According to r²SCAN+U, PbCu2(TeO3)2Cl2 [No. 4] has an electrons per atom (filled shells, O 2p) of 5.0 and a band centre from the valence band top (filled shells, O 2p) of -3.03 eV. At the r²SCAN level, Fe2Co5Ni [I4/mmm] shows an electrons per atom (filled shells, Fe 3d) of 6.7, a band centre from the Fermi level (filled shells, Fe 3d) of -3.08 eV, an electrons per atom (filled shells, Co 3d) of 7.8, a band centre from the Fermi level (filled shells, Co 3d) of -2.73 eV, an electrons per atom (filled shells, Ni 3d) of 8.8 and a band centre from the Fermi level (filled shells, Ni 3d) of -2.30 eV. According to r²SCAN+rVV10, K3Nb2Se11 [No. 14] has an electrons per atom (filled shells, K 3p) of 6.0, a band centre from the valence band top (filled shells, K 3p) of -13.66 eV, an electrons per atom (filled shells, Nb 4d) of 4.0, an electrons per atom (filled shells, Se 4p) of 4.4 and a band centre from the valence band top (filled shells, Se 4p) of -2.65 eV. At the r²SCAN level, Y2Ti2Si2C [No. 139] shows an electrons per atom (filled shells, C 2p) of 3.3 and a band centre from the Fermi level (filled shells, C 2p) of -3.50 eV.